{"formula": "Ga3AlAsBi3", "sg": "Pmm2", "case": "in the unit cell of Ga3AlPBi3", "xc": "r2SCAN", "incompressibility [GPa]": 55}
{"formula": "Ir5Au", "sg": "Cmmm", "xc": "SevenNet-l3i5 (machine-learned potential)", "incompressibility [GPa]": 259}
{"formula": "MgLaAu2Zn2", "sg": "C2/m", "xc": "HSE06", "incompressibility [GPa]": 78}
{"formula": "Hf4GaGeSi2", "sg": "P-6m2", "xc": "PBEsol", "incompressibility [GPa]": 117}
{"formula": "ZrZnInAl", "sg": "Pmmm", "xc": "LDA", "incompressibility [GPa]": 115}
{"formula": "MnAu9Ni2", "sg": "P4/mmm", "xc": "PET-OMat-S (machine-learned potential)", "incompressibility [GPa]": 137}
{"formula": "TaIrCoZn", "sg": "F-43m", "xc": "PBEsol", "incompressibility [GPa]": 245}
{"formula": "MgZn5Se2Te4", "sg": "P3m1", "xc": "PET-OMat-S (machine-learned potential)", "incompressibility [GPa]": 43}
{"formula": "Zn2SiSe4", "sg": "Fd-3m", "xc": "PET-OMat-S (machine-learned potential)", "incompressibility [GPa]": 61}
{"formula": "V6RhPd", "sg": "Pm-3", "xc": "MACE-MPA-0 (machine-learned potential)", "incompressibility [GPa]": 180}
{"formula": "CuMg5", "sg": "P4/mmm", "xc": "PBEsol", "incompressibility [GPa]": 44}
{"formula": "TlHBr2", "sg": "I4/mcm", "xc": "HSE06", "incompressibility [GPa]": 13}
{"formula": "MgZn2Te3", "sg": "Imm2", "xc": "PET-MAD-S 1.6 (machine-learned potential)", "incompressibility [GPa]": 42}
{"formula": "Co7Ga3", "sg": "C2/m", "xc": "MACE-MPA-0 (machine-learned potential)", "incompressibility [GPa]": 191}
{"formula": "TiMn4Mo", "sg": "F-43m", "xc": "r2SCAN", "incompressibility [GPa]": 267}
{"formula": "CaGaF5", "sg": "C2/m", "xc": "SevenNet-0 (machine-learned potential)", "incompressibility [GPa]": 75}
{"formula": "Al", "sg": "Fm-3m", "xc": "PBEsol", "incompressibility [GPa]": 83, "experimental value": "bulk modulus = 75 GPa (293 K)"}
{"formula": "Mg2NiCu", "sg": "Fm-3m", "xc": "LDA", "incompressibility [GPa]": 91}
{"formula": "LiAgCrO4", "sg": "I-4", "case": "in the unit cell of LiAgMoO4", "xc": "MACE-MPA-0 (machine-learned potential)", "incompressibility [GPa]": 22}
{"formula": "CrPdNi2", "sg": "F222", "xc": "MACE-MPA-0 (machine-learned potential)", "incompressibility [GPa]": 168}
{"formula": "Fe14AlPb", "sg": "Cmmm", "xc": "r2SCAN", "incompressibility [GPa]": 149}
{"formula": "Zr6NO", "sg": "R-3", "xc": "PBEsol", "incompressibility [GPa]": 142}
{"formula": "NiAg2Cu3Sn6", "sg": "P3m1", "xc": "PET-OMat-S (machine-learned potential)", "incompressibility [GPa]": 67}
{"formula": "Hg4Se3Te", "sg": "R3m", "xc": "PET-MAD-S 1.6 (machine-learned potential)", "incompressibility [GPa]": 44}
{"formula": "Li2ThN2", "sg": "P-3m1", "xc": "PET-OMat-S (machine-learned potential)", "incompressibility [GPa]": 111}
{"formula": "SrVO3", "sg": "P2_1/m", "xc": "r2SCAN", "incompressibility [GPa]": 85}
{"formula": "LaCoPtSi2", "sg": "P4/nmm", "case": "in the unit cell of LaIrPtSi2", "xc": "PBEsol", "incompressibility [GPa]": 120}
{"formula": "Sn3Ge12C", "sg": "P3m1", "xc": "MACE-MPA-0 (machine-learned potential)", "incompressibility [GPa]": 61}
{"formula": "Mn2Pt3", "sg": "I4/mmm", "xc": "MACE-MPA-0 (machine-learned potential)", "remark": "not the ground state", "incompressibility [GPa]": 182}
{"formula": "HfWO4", "sg": "P4/nmm", "xc": "PET-OMat-S (machine-learned potential)", "incompressibility [GPa]": 249}
{"formula": "MnPb4", "sg": "Fmmm", "xc": "MACE-MPA-0 (machine-learned potential)", "remark": "not the ground state", "incompressibility [GPa]": 32}
{"formula": "Nb2MoCu", "sg": "P4/mmm", "xc": "PET-OMat-S (machine-learned potential)", "incompressibility [GPa]": 181}